Within r²SCAN ΔSCF, C on O's site next to Cl on O's site in monoclinic ZrO2 in P21/c (charge -1, on the O site with 4 Zr at 2.15 to 2.27 Å and the O site with 3 Zr at 2.05 to 2.16 Å, atom: Zr with 5 O at 2.12 to 2.22 Å, 1 C at 2.19 Å and 1 Cl at 2.43 Å, 2.2 Å from the defect) (remark: such values missed their lab check, which had only other elements) is found to have a Zr 3d core-level shift (CLS) referenced to the ideal bulk crystal of -1.21 eV, an initial-state contribution to the Zr 3d core-level shift relative to the perfect crystal of -0.81 eV and a core-hole screening component of the zirconium 3d XPS chemical shift vs. the defect-free crystal of -0.40 eV.
The (V(Hf)–H(i)) defect complex in ordered Hf0.5Zr0.5O2 in Pc (polar orthorhombic phase, Hf and Zr in alternate (001) planes, charge -3, atom: Zr with 7 O at 1.94 to 2.28 Å, 3.4 Å from the defect) was studied in PBEsol ΔSCF on r²SCAN geometries (remark: such values missed their lab check, which had only other elements), where its Zr 3d core-level shift (CLS) referenced to the ideal bulk crystal equals -0.70 eV.
Within HSE06 ΔSCF on r²SCAN geometries, the N(O) defect in zircon (ZrSiO4) (charge -1, atom: Zr with 1 N at 2.03 Å and 7 O at 2.15 to 2.35 Å, 2.0 Å from the defect) (remark: such values missed their lab check, which had only other elements) is found to have a Zr 3d core-level shift (CLS) referenced to the ideal bulk crystal of -1.18 eV.
A Zr atom (bonded to 5 O at 1.97 to 2.29 Å; 2.1 Å from the defect's centre; 0.4 Å into the amorphous ZrO2 from the interface) at an O vacancy (charge 0; 0.3 Å into the amorphous Al2O3 from the interface) in a stack of amorphous ZrO2/amorphous Al2O3 heterostructure was studied in PBEsol ΔSCF on HSE06 geometries (remark: atoms' shifts narrowly missed their lab check; one small model of the interface), where its change in the same atom's Zr 3d binding energy on introducing the defect equals -0.74 eV, its Zr 3d core-level shift in the initial-state approximation, with respect to the same atom in the absence of the defect equals -0.32 eV and its final-state term of ΔE_B(Zr 3d) relative to the same atom in the defect-free model equals -0.42 eV.
Within LAK ΔSCF on r²SCAN geometries, a Zr atom (bonded to 7 O at 2.08 to 2.34 Å; 2.6 Å from the defect's centre; 2.9 Å into the monoclinic ZrO2(010) from the electrode's outer plane) at interstitial H (2.0 Å into the monoclinic ZrO2(010) from the electrode's outer plane) in a stack of monoclinic ZrO2(010) between TiN(001) electrodes with 5.5 more O per nm² (remark: atoms' shifts narrowly missed their lab check; one small model of the interface; without the defect, a final state screened by an electron from the metal, up to 1 eV under the poorly screened one; a final state screened by an electron from the metal, up to 1 eV under the poorly screened one) is found to have a change in the same atom's Zr 3d binding energy on introducing the defect of 0.03 eV.
Within PBEsol ΔSCF on r²SCAN geometries, the (Zr(In)–O(i)) defect complex in bixbyite indium(III) oxide in Ia-3 (charge +1, on the In site with 6 O at 2.13 to 2.23 Å, atom: Zr with 7 O at 2.09 to 2.21 Å, part of the defect) (remark: such values missed their lab check, which had only other elements) is found to have a Zr 3d core-level shift with respect to Zr_In in the +1 charge state of -0.15 eV.
A Zr atom (bonded to 6 O at 2.01 to 2.29 Å; 2.2 Å from the defect's centre; 3.7 Å into the orthorhombic Hf0.5Zr0.5O2 from the interface) at an O vacancy (charge +1; spin moment 1 μB; 3.0 Å into the orthorhombic Hf0.5Zr0.5O2 from the interface) in a stack of orthorhombic Hf0.5Zr0.5O2(100) on amorphous SiO2 was studied in r²SCAN ΔSCF on HSE06 geometries (remark: atoms' shifts narrowly missed their lab check; one small model of the interface; the alloy is an ordered stand-in; the mean of any spin-split line; includes a move of the unpaired electrons, which photoemission may not show), where its core-level Zr 3d binding-energy shift (relative to the mean line inside the orthorhombic Hf0.5Zr0.5O2 without the defect) equals -0.80 eV.
A Zr atom (bonded to 6 O at 2.04 to 2.45 Å and 1 Pt at 2.81 Å; 2.8 Å into the amorphous ZrO2 from the electrode's outer plane) in a stack of amorphous ZrO2 MIM capacitor with Pt(111) electrodes was studied in LAK ΔSCF on r²SCAN geometries (remark: atoms' shifts narrowly missed their lab check; one small model of the interface; the shift's zero is unsure by a few tenths of an eV), where its ΔE_B(Zr 3d) relative to the a-ZrO2 average taken 3–5.5 Å from the metal electrode equals -0.06 eV.
Within HSE06 ΔSCF, a Zr atom (bonded to 7 O at 1.99 to 2.53 Å; 1.1 Å into the orthorhombic Hf0.5Zr0.5O2 from the interface) in a stack of orthorhombic Hf0.5Zr0.5O2(100)/amorphous Al2O3 stack (remark: atoms' shifts narrowly missed their lab check; one small model of the interface; the alloy is an ordered stand-in) is found to have a Zr 3d XPS chemical shift referenced to the mean line in the interior of the orthorhombic Hf0.5Zr0.5O2 of -0.06 eV.